Compound  Symmetry  Case  observed  Theory  Remark  m_e* [m0]
ordered AlAs0.75Sb0.25  No. 38  -  -  PBEsol  -  0.15
Ra3CaO4  Cmmm  -  -  r2SCAN+D4  -  0.52
KTlO  No. 166  -  -  vdW-DF3-opt1  -  0.29
rutile SnO2  -  at 10 GPa  SnO2 (P42/mnm) at ambient pressure: electron mass 0.3 m_e (density-of-states)  LDA  -  0.23
Rb2K3AuO2Te  No. 25  -  -  HSE06  doubtful  0.87
Ca3AsBrCl2  No. 123  -  -  rVV10  -  0.40
Ba3Ca2Bi2O2  No. 115  -  -  HSE12s  -  0.21
KBiSTe  No. 160  -  -  r2SCAN  -  0.20
ordered In0.25Al0.75Sb  No. 115  on the lattice of GaAl3Sb4  -  SCAN  -  0.33
Ca2MgTeS2  No. 15  -  -  r2SCAN  -  0.44
Sr2ZnO3  No. 71  -  -  r2SCAN  doubtful: two programs disagree under PBEsol  0.41
PbMg2S2Se  Cmc21  -  -  OFR2  -  0.49
Rb3OI  Pm-3m  -  -  HISS+SOC  -  0.34
BeMgSn2As4  I-42m  -  -  r2SCAN  doubtful  0.14
CsKTe  No. 129  -  -  MVS  -  0.31
RbIBr2  R-3m  -  -  HSEsol  -  0.68
Lu4N2S2Se  No. 12  -  -  r2SCAN  -  1.11
Y2GeO5  No. 36  -  -  SG4  -  0.52
ordered Mg0.4Cd0.2Hg0.2Zn0.2Se  No. 8  -  -  LDA  -  0.09
ordered NaMgP0.5As0.5  No. 99  -  -  r2SCAN  -  0.21
CaMg2Sb2  No. 164  -  -  LDA  -  0.30
SrPb4SeS4  No. 44  -  -  PBEsol  doubtful  0.24
BeZnCd2S2Se2  No. 6  -  -  WC  -  0.14
Cu3VS3Te  No. 160  -  -  LDA+U  doubtful  1.78